Calculated properties

crystal, symmetry, system, theory, result
ZnBa₂F₆, "I4/mmm, tetragonal", -3% biaxial (110) strain at constant perpendicular cell length, AM05, calculated min. direct gap 5.991 eV
RhSr₂PbO₅, "Immm, orthorhombic", -, LDA, E_form -2.14 eV/atom
SnNiCa, "P4/nmm, tetragonal", -, PET-OMat-S (machine-learned potential), V/N 22.7 Å³ per atom
NbIn₂SbO₈, "P2, monoclinic", -, LDA, V/N 11.8 Å³ per atom
Zn2V3MnO8, R-3m, -, PBEsol, E_form -2.00 eV/atom
SnAg₂MgSe₄, "I4̄2m, tetragonal", "(110) biaxial strain, ε = -0.75%", vdW-DF2, strain energy 0.661 meV/atom; average in-plane stress (σxx + σyy)/2 (tensile > 0) -0.454 GPa
GeI3F, Pnma, at 4.5 GPa, PBEsol+D3(BJ), calculated bandgap 1.69 eV
Mg₄HgSe₂Te₃, "R3m, rhombohedral", uniaxially strained by -1.6% along [112̄0], MACE-MPA-0+D3(BJ) (machine-learned potential), V/N 30.5 Å³ per atom